Simulation summary

With MACE-MPA-0 (machine-learned potential), we obtain for half-Heusler YPdBi a VRH shear modulus G of 30.91 GPa, a Young's modulus E in the Hill approximation of 81.56 GPa, an elastic tensor component C11 of 123.5 GPa, an elastic tensor component C12 of 51.12 GPa, an elastic tensor component C44 of 27.82 GPa and a Poisson's ratio from the Hill-averaged bulk and shear moduli of 0.319.
With PET-OMAD-S (machine-learned potential), we obtain for cubic WO3 [Pm-3m] a total-energy difference E − E_P21/c of 21.46 meV per atom.
Calculations on MgZn3O4 [I-42m] (+0.75% biaxial strain in the (001) plane) with rigid-ion Morse (force field) yield a volume per atom of 11.8 Å3/atom.
With DFT-PBE, we obtain for hexagonal CoTiSn [P6_3/mmc] (ε_biax = +0.5% in the (10-10) plane) an electronic DOS in a window of about ±0.2 eV centered on the Fermi energy of 0.900 states/eV per atom, an E_strain of 0.325 meV per atom and a direction-averaged in-plane stress σip (positive for tension) of 0.872 GPa.
Calculations on GeSi7 [R3m] (+1.6% biaxial strain in the (0001) plane, other dimensions held) with GFN1-xTB (tight binding) yield a calculated direct band gap of 1.008 eV.
With DFT-PBEsol, we obtain for tetragonal Cu2GeO4 [I-42m] a calculated VBM–CBM gap of 0.00 eV.
With PBE+U, we obtain for tetragonal AgMnNiF6 [P4_2nm] a unit-cell parameter a of 4.917 angstrom and a lattice parameter c of 9.941 angstrom.
Calculations on Fe4AsP [P4mm] with DFT-PBE yield a formation energy of -0.24 eV/atom.
Calculations on orthorhombic Ag2NiGe2O6 [Fdd2] with PBE+U yield a formation energy of -1.41 eV/atom.
With DFT (r2SCAN), we obtain for orthorhombic Fe2Ru3Ni3 [Pmmm] (uniaxially strained by +2.4% along [010], zero transverse strain) an electronic DOS in a window of about ±0.2 eV centered on the Fermi energy of 0.808 states/eV per atom, a spin polarization ratio near the Fermi energy of -5.93 % and a maximum spin magnetic moment on a single atom of 2.945 μ_B.
Calculations on trigonal Cd3MgZn2O6 [P31m] with DFT (r2SCAN) yield a unit-cell parameter a of 5.859 angstrom, a lattice parameter c of 5.626 angstrom, a density of 5.841 g/cc and a mean nearest-neighbour (NN) spacing of 2.018 angstrom.
Calculations on tetragonal Pb3ZrTi2O9 [P4mm] (ε_biax = +1% in the (001) plane) with DFT-PBEsol yield a perpendicular strain ε⊥ along the (001) normal of -1.667 %.